Computed values

[HSE] Mg2La3In (No. 65): density of states within about 0.2 eV of the Fermi energy = 0.838 states/eV per atom
[v2-sregTM] L21 ZrPd2Al, +3% biaxial strain in the (001) plane, other dimensions held: density of states within about 0.2 eV of the Fermi energy = 0.712 states/eV per atom, average electron speed at the Fermi level = 3.786 10⁵ m/s
[rMS-RPBEl] Cu3Pt (Pm-3m): density of states within about 0.2 eV of the Fermi energy = 0.521 states/eV per atom, average electron speed at the Fermi level = 4.749 10⁵ m/s
[r²SCAN] In2GaBi3 (No. 119): density of states within about 0.2 eV of the Fermi energy = 0.072 states/eV per atom
[optB86b-vdW] V4ZnAlC2 (No. 187), on the lattice of V4AuAlC2: density of states within about 0.2 eV of the Fermi energy = 0.602 states/eV per atom
[r2SCAN+SOC] Zr2TiVN4 (No. 156): density of states within about 0.2 eV of the Fermi energy = 0.520 states/eV per atom
[GGA-PBEsol] AlZr3Ti2 (No. 123): density of states within about 0.2 eV of the Fermi energy = 1.300 states/eV per atom, isotropic shear modulus μ (Hill approximation) = 39.27 GPa, Young's modulus E in the Hill approximation = 104.7 GPa, C11 = 164.7 GPa, C12 = 56.82 GPa, C13 = 91.73 GPa
[HSE12s] HfCu5Al (No. 123): density of states within about 0.2 eV of the Fermi energy = 0.260 states/eV per atom
[DFT-LDA] Ir4Ga3Zn (P4/mmm): density of states within about 0.2 eV of the Fermi energy = 0.184 states/eV per atom
[r2SCAN+rVV10] Cu3SbS4 (No. 215), +1.2% uniaxial strain along [111]: density of states within about 0.2 eV of the Fermi energy = 0.230 states/eV per atom
[r2SCAN+D3(BJ)-ATM] Ta2W3N5 (No. 187): density of states within about 0.2 eV of the Fermi energy = 0.377 states/eV per atom
[GGA-PBEsol] ZrAgCuSn (No. 216): density of states within about 0.2 eV of the Fermi energy = 0.478 states/eV per atom, average electron speed at the Fermi level = 4.342 10⁵ m/s
[MS0] Ta2Ru (I4/mmm): density of states within about 0.2 eV of the Fermi energy = 0.830 states/eV per atom, average electron speed at the Fermi level = 4.066 10⁵ m/s
[optB86b-vdW] Sc2TiC2 (C2/c): density of states within about 0.2 eV of the Fermi energy = 0.606 states/eV per atom
[r²SCAN] hcp hafnium, -1% biaxial strain in the (10-10) plane: density of states within about 0.2 eV of the Fermi energy = 0.663 states/eV per atom, average electron speed at the Fermi level = 4.656 10⁵ m/s, direction-averaged Drude plasma frequency = 4.349 eV, ρ0λ averaged over transport directions = 13.83 10⁻¹⁶ Ω m², strain energy = 2.813 meV per atom, average of the two in-plane principal stresses (tension taken as positive) = -2.229 GPa
[DFT-LDA] IrCuAl2 (No. 187): density of states within about 0.2 eV of the Fermi energy = 0.529 states/eV per atom, average electron speed at the Fermi level = 5.022 10⁵ m/s
[r²SCAN] L12 NbIr3, +0.75% biaxial strain in the (001) plane: density of states within about 0.2 eV of the Fermi energy = 0.352 states/eV per atom, average electron speed at the Fermi level = 6.489 10⁵ m/s, strain energy = 3.137 meV per atom, average of the two in-plane principal stresses (tension taken as positive) = 4.428 GPa
[r²SCAN] SrMgAu2Sn2 (No. 164), on the lattice of SrMgAu2Ga2: density of states within about 0.2 eV of the Fermi energy = 0.342 states/eV per atom
[HSE] Sc2Rh6B (Fm-3m): density of states within about 0.2 eV of the Fermi energy = 0.468 states/eV per atom, isotropic shear modulus μ (Hill approximation) = 105.3 GPa, Young's modulus E in the Hill approximation = 272.3 GPa, C11 = 338.4 GPa, C12 = 159.0 GPa, C44 = 117.2 GPa
[TPSS] ordered Sn0.375Ge0.625 (No. 38): density of states within about 0.2 eV of the Fermi energy = 0.079 states/eV per atom
[r²SCAN] TaAl (P213), on the lattice of TaSi: density of states within about 0.2 eV of the Fermi energy = 0.692 states/eV per atom
[WC] CdVPd2 (No. 123), on the lattice of MgVPd2: density of states within about 0.2 eV of the Fermi energy = 0.771 states/eV per atom, average electron speed at the Fermi level = 3.787 10⁵ m/s
[optB88-vdW] TiIr7 (No. 225): density of states within about 0.2 eV of the Fermi energy = 0.662 states/eV per atom
[r²SCAN] Hf2InN (No. 166): density of states within about 0.2 eV of the Fermi energy = 0.367 states/eV per atom, average electron speed at the Fermi level = 4.814 10⁵ m/s, direction-averaged Drude plasma frequency = 4.290 eV, unscreened plasma energy in the basal plane = 4.385 eV, Drude ħω_p (c-axis component) = 4.093 eV, ρ0λ averaged over transport directions = 16.62 10⁻¹⁶ Ω m²